Computed values

elementary step NiCl<sub>2</sub>(ads) + H(ads) → NiCl(ads) + HCl(ads) on NiSi(010) (Ni/Si termination, axes b < a < c); r2SCAN+rVV10//rev-vdW-DF2 (remark: the same calculation in rev-vdW-DF2 missed its lab check; the surface itself rearranges); activation barrier from the separately adsorbed reactants 1.41 eV
surface reaction HCOOH(ads) → HCO(ads) + OH(ads) on CO-covered Ir(111) (7.8 CO per nm²), lateral cell area: 1.03 nm²; harmonic transition-state theory on optB88-vdW//rev-vdW-DF2 (remark: the same calculation in rev-vdW-DF2 missed its lab check on clean surfaces' barriers; the layer rearranges into a higher form than its reference, and a lower one may exist; any barrier to entering the layer is left out); log10 of the reaction probability per collision from the gas (300 °C, if the layer doesn't block it) -6.5
a free-standing (110) film of 6 cation layers cut from rutile (P42/mnm) GeO2, 2×1 cell, bare, doped with 2 N for O and 1 O vacancy per 36 Å² cell, dopants in the second cation layer; PBEsol on r2SCAN+rVV10 geometries (remark: the same calculation in r2SCAN+rVV10 missed its lab check); segregation energy from the film's middle (negative if favorable) -0.228 eV per N
cubic BN, boron on the nitrogen site (B<sub>N</sub>), total magnetic moment 1 μB for q = -1 and 0 μB for q = -2; HSE06; mass-weighted displacement ΔQ between the charge states (-1/-2) 0.59 amu^½ Å; largest displacement of an atom between the charge states (-1/-2) 0.09 Å
SiC (F-43m), substitutional Mg on the Si site at the C core of the Lomer edge dislocation, Burgers vector 1/2⟨110⟩, line along ⟨110⟩, glide plane (001), core structure: 5/7 ring, one defect per 12.3 Å of line; r²SCAN (remark: this method missed its lab check in Si; the crystal between the cell's cores is strongly sheared); binding energy to the dislocation (positive if they attract, Fermi level 0.34 eV above the valence band) 2.26 eV; binding energy to the dislocation (positive if they attract, Fermi level 1.66 eV above the valence band) 2.58 eV
GaN, manganese-magnesium pair (Mn<sub>Ga</sub>–Mg<sub>Ga</sub>), charge -1, spin 2, about Cs symmetry, nucleus: Ga with 4 N at 1.92 to 1.95 Å, 3.21 Å from the atom with the most spin, mean of 2 alike; r2SCAN on HSE06 geometries (remark: the isotropic part lacks core polarization; in a test radical the isotropic part was over 25% off the all-electron value); isotropic ⁶⁹Ga hyperfine coupling a 15.9 MHz; axial ⁶⁹Ga hyperfine coupling b (A∥ = a + 2b) 0.95 MHz
hydrogenated amorphous silicon carbonitride (SiCN:H) with 21% H (modelled as Si46N32C26H28), reaction Si-N + H2 → Si-H + H-N of one molecule with one Si-N bond, at one 1.81 Å bond picked as typical, with the attacked Si bonded to 3 N and 1 C, and the leaving N to 3 Si at angles of 113° and 121° to the bond; PBE0-D3(BJ) on r2SCAN+rVV10 geometries (remark: the glass is a bond-switching model; this glass's gap and easiest reactions may be those of defects); calculated gap of the cell at Γ (before the molecule comes) 4.64 eV; calculated gap of the cell at Γ (with the molecule beside it, before it reacts) 4.58 eV; calculated gap of the cell at Γ (at the transition state) 4.64 eV; calculated gap of the cell at Γ (in the product) 4.62 eV
reaction MoHCp(CO)3* + O* → MoH(cyclo[CCHCHCHCH])(CO)3* + OH* on Mo(110); harmonic transition-state theory on rev-vdW-DF2 (remark: this method missed its lab check on barriers; an adsorbate's ring lies on the surface, and has nearly left its metal; a much lower path may exist); log10 of the backward rate constant in s⁻¹ (300 °C, per site at unit coverages) -3.9
crystalline Ni (Fm-3m), etch reaction Ni(s) + 2 HCl(g) + pyridine(g) → NiCl2(py)(g) + H2(g) (py = pyridine); r2SCAN+rVV10; overall reaction energy per atom removed -0.39 eV
Be and Ti co-doped wurtzite GaN (4.17% and 4.17% of cation sites, respectively), zero external stress, single Ga<sub>44</sub>Be<sub>2</sub>Ti<sub>2</sub>N<sub>48</sub> SQS cell, lowest-lying free (unconstrained) switching path found, 48-f.u. cell; r2SCAN+rVV10; volume per cation site (at the transition state) 22.91 Å³; c/a ratio (at the transition state) 1.642; calculated band gap (at the transition state) 2.39 eV
LaF<sub>3</sub>(0001) surface, ligand transfer F* + SiHCl3 → Cl* + SiHFCl2, which hands Cl to a top La atom (originally bonded to 9 F), A = 1.33 nm² per surface cell; rev-vdW-DF2//r2SCAN+rVV10 (remark: r2SCAN+rVV10 missed its lab check on barriers; a higher saddle may lie on the way; a more strongly bound state lies off this path; other bonds change too); overall barrier (largest rise from any state to a later one, desorption included) 0.35 eV
substitutional Cl at the O site in amorphous InGaZnO<sub>4</sub>, fourfold-coordinated O site, originally 1.90 Å from Ga, 2.13 Å from Zn, 2.18 and 2.25 Å from two In; HSE06 (relaxed in HSE06) (remark: a learned potential made the glass; not checked against measurements; one site in one model; includes a lasting rearrangement of the glass); Fermi level, counted upwards from the conduction band minimum, at which the ion takes two electrons and parts into a neutral O vacancy and a distant ion (charge +1) 0.64 eV
step RuO<sub>4</sub>* → RuO<sub>3</sub>* + O* on Cl-precovered CsCl-type RuSi(110) (Ru/Si termination, 6.2 Cl nm⁻²), lateral cell area: 0.97 nm²; harmonic transition-state theory on optB88-vdW//rev-vdW-DF2 (remark: the same calculation in rev-vdW-DF2 missed its lab check on clean surfaces' barriers; the saddle has no imaginary mode on a rigid slab; the surface itself rearranges; the layer rearranges into a higher form than its reference, and a lower one may exist; the search may have missed a lower arrangement of the layer; may be too fast, as any rise to the separated fragments isn't counted); log10 of the reaction probability per collision from the gas (300 °C, if the layer doesn't block it) 0.0
gas-phase dissociative electron attachment e⁻ + BCpMe2 → BMe2⁻ + Cp; CCSD(T)//ωB97X-D3(BJ) (remark: not checked against measurements); thermochemical threshold energy at 0 K 3.54 eV
Si<sub>0.5</sub>Ge<sub>0.5</sub>(100) with all dimers as OH–Si–Ge–H, alternating in orientation along the row, B atom (bonded to 3 Cl, and to O of the surface) of intact adsorbed BCl3, areal coverage of 0.82 per square nanometer; PBEsol ΔSCF on r2SCAN+rVV10 geometries (remark: not checked against measurements; one random arrangement of the alloy); core-level B 1s binding-energy shift (relative to B bonded to 3 Cl in gaseous BCl3) -2.15 eV
gas-phase ligand exchange Ni(acac)2 + AlH(CH3)2 → NiH(acac) + Al(acac)(CH3)2, acac: acetylacetonate; transition-state theory with Eckart tunneling on r2SCAN-D4//ωB97X-D3(BJ) (remark: not checked against measurements; in ωB97M-V at 300 °C it's limited by collisions, so only an upper bound; a ground state's spin is unsure; overstated, as the saddle lies below the reactants; a second search found a slower path, over a saddle); log10 of the rate constant in cm³ molecule⁻¹ s⁻¹ (100 °C, high-pressure limit) -9.5; log10 of the rate constant in cm³ molecule⁻¹ s⁻¹ (200 °C, high-pressure limit) -9.4; log10 of the rate constant in cm³ molecule⁻¹ s⁻¹ (300 °C, high-pressure limit) -9.4; log10 of the rate constant in cm³ molecule⁻¹ s⁻¹ (400 °C, high-pressure limit) -9.4
Si vacancy with added H near the interface of SiO2 on Si(001) (model 3), distance from interface 1 into the Si: 3.4 Å; r²SCAN (remark: one site in one model; includes a wider rearrangement of the stack; its rebonding leaves an atom further out short of a bond; the same calculation in HSE06 missed its lab check); transition level above valence band of Si (0/-1) 0.47 eV
gaseous ScH(OiPr)2, name: hydridodiisopropoxoscandium; ωB97X-D3(BJ); Sc-H distance (center to ligand) 1.861 Å; Sc-O distance (center to ligand) 1.859 Å; H-Sc-O angle 119 degrees; O-Sc-O angle 122 degrees
a-Si<sub>3</sub>N<sub>4</sub> slab carrying 4.3 F and 4.3 NH per nm² of surface, etch step (*N)2SiF2 + ClF3(g) → (*N)SiF3 + *N(ClF2) (ClF3 breaking the Si-N back bond; once the site has reacted with 1 HF), central Si with r(Si–F) = 1.58, 1.58 Å and r(Si–N) = 1.72, 1.74 Å before reaction, scissile bond 1.72 Å, A<sub>cell</sub> = 1.16 nm²; r2SCAN+rVV10 (remark: one patch of a glass that a learned potential made; one site of one small amorphous model; the surface is metastable, as it has a lower form); Hirshfeld charge of the reacting Si atom (at the transition state) 0.55 e; Hirshfeld charge of the reacting Cl atom (at the transition state) 0.28 e; Hirshfeld charge of the reacting F atom (at the transition state) -0.22 e
interstitial O in amorphous In-Ga-Zn oxide (In:Ga:Zn = 1:1:4); r²SCAN (remark: a learned potential made the glass; not checked against measurements; it may sooner change its charge at some sites; a lower hop is often missed); standard deviation over sites of the lowest single-hop barrier (charge -2, the spare oxide ion moves on) 0.19 eV
H<sub>3</sub>O⁺-assisted cleavage of the Ge–N bond in GeF<sub>3</sub>-NHGe(OH)<sub>3</sub> (a model cluster for the oxidized germanium nitride surface) by HF in water, 3 additional explicit water molecules, 1 M preassociated etchant, associative pathway; ωB97M-V/C-PCM//B3LYP-D4 (remark: this method missed its lab check; the change with temperature is unreliable; rough, as its top isn't a saddle); log10 of the Eyring rate per bond in s⁻¹ (80 °C, 1 mol/L of preassociated etchant) 4.9
CH3CHOH adsorbed on Rh(111) precovered with 2.5 Me-amd per nm², 1.57 nm² cell, Me-amd: N,N'-dimethylacetamidinate; rev-vdW-DF2; net Bader charge on the adsorbate -0.13 e; work function change on adsorption -0.04 eV; highest harmonic wavenumber of the adsorbate 3303 cm-1
interfacial Ag in the Ir(111)/Si<sub>3</sub>N<sub>4</sub>(0001) coincidence interface (beta polymorph of Si<sub>3</sub>N<sub>4</sub>), areal solute density 1/1.60 nm⁻², commensurate 25:3 surface cells, θ = 30°, ε(Si<sub>3</sub>N<sub>4</sub>) = 3.2%, 3.2%; r²SCAN (remark: not checked against measurements; an idealized interface, with no sites tried inside the Si3N4; the fracture surfaces are metastable; includes a transfer of charge that parted faces wouldn't have); free-surface segregation energy from a substitutional site in bulk Ir (negative if bound) (solute on the Si3N4 fracture surface) -0.93 eV
monoclinic Ga<sub>2</sub>O<sub>3</sub>, lithium-zinc pair (Li<sub>i</sub>–Zn<sub>Ga</sub>), lowest-energy structure taken separately for each charge; r²SCAN (remark: the supercell may bias an open shell's anisotropy; not checked against measurements); slope of the formation energy with tensile biaxial strain in the (001) plane (charge +1, Fermi level at the valence band top) -222 meV/%; slope of the formation energy with tensile strain under uniaxial stress along [100] (charge +1, Fermi level at the valence band top) -126 meV/%
bare InP (110) substrate, reacted SF6 (split into F3S (with no bond to the surface), 2 × F (on In) and F (on P)), areal coverage of 0.68 per square nanometer; r2SCAN on r2SCAN+rVV10 geometries (remark: other products may be lower); shift of the vacuum level by the adsorbate (relative to the adsorbate-free surface) -0.02 eV
calcium and tungsten co-doped ZrO<sub>2</sub>, antipolar orthorhombic phase (Pbca), at 6.25% and 6.25% of cation sites, respectively, no applied stress, one SQS realization with cell contents Zr<sub>28</sub>Ca<sub>2</sub>W<sub>2</sub>O<sub>64</sub>; HSE06 on r2SCAN+rVV10 geometries (remark: not checked against measurements); calculated band gap (counting any defect levels) 4.00 eV
ZnTe (F-43m), Na on Zn's site at the perfect screw dislocation, Burgers vector 1/2⟨110⟩, line along ⟨110⟩, lowest core structure found, one defect per 17.3 Å of line; r²SCAN (remark: this method missed its lab check in Si); binding energy to the dislocation (positive if they attract, charge -1) 0.84 eV
nitrogen substituting for oxygen near the interface of amorphous HfO<sub>2</sub> on amorphous InGaZn<sub>4</sub>O<sub>7</sub>, a-InGaZn<sub>4</sub>O<sub>7</sub> side, 2.9 Å from interface 2, local coordination 1 Ga + 3 Zn; HSE06 (remark: one site in one model; its depth differs with its charge); net spin moment (charge state +3) 0.00 μB; length of the N atom's shortest bond, to O (charge state +3) 1.421 Å; intrinsic atomic orbital (IAO) charge of the N atom (charge state +3) -0.44 e
Ta(CH<sub>3</sub>O)<sub>4</sub>(NH<sub>2</sub>)_ad on N-term. ε-TaN(10-11); rev-vdW-DF2 (remark: a bond is so stretched that an adsorbate may be little more than its pieces; some starts fell apart, so it may be short-lived); shortest bond from adsorbate Ta to surface N 2.05 Å; shortest bond from adsorbate Ta to surface Ta 2.98 Å; shortest bond from adsorbate O to surface Ta 2.07 Å; shortest bond from adsorbate N to surface Ta 2.21 Å; longest Ta-O bond length within the adsorbate 2.15 Å; longest C-O bond length within the adsorbate 1.44 Å
NiCp2 adsorbed on bare monoclinic HfO2(-111), molecular adsorption, coverage 0.76 nm⁻²; ωB97M-V//r2SCAN+rVV10 (remark: not checked against measurements); adsorption energy (negative if bound) -1.11 eV
bare amorphous Al2O3, surface O atom (bonded to 2 Al, and to B of the adsorbate; 0.2 Å above the adsorbate-free surface's top heavy atom; one of 2 alike) beside reacted BCl3 (split into BCl2 (on Al and O) and Cl (on Al)), coverage 0.90 per nm²; r2SCAN+rVV10 (remark: one small patch, and a learned potential made the glass; other products may be lower); shortest bond length O-Al 1.80 Å; longest bond length O-Al 1.91 Å; bond length O-B (to the adsorbate) 1.47 Å
interstitial Pt atom in amorphous hydrogenated silicon carbonitride, a-SiCN:H, containing 39 at.% H, Fermi energy at midgap; HSE06 on r2SCAN geometries (remark: not checked against measurements; the glass is a bond-switching model); most stable charge state 0.00 e